Simulation summary

DFT (r2SCAN) run on CdO (space group Pm-3n) finished: distance to the next valence band = 0.00 eV
r2SCAN+rVV10 run on rubidium scandium zirconium telluride Rb2Sc2ZrTe6 (space group C2/m) finished: distance to the next valence band = 0.00 eV
r2SCAN+rVV10 run on calcium magnesium tin arsenide CaMgSnAs2 (space group Cmc2_1) finished: distance to the next valence band = 0.15 eV
DFT (r2SCAN) run on AsNaO4Sr (space group Pnma) finished: distance to the next valence band = 0.00 eV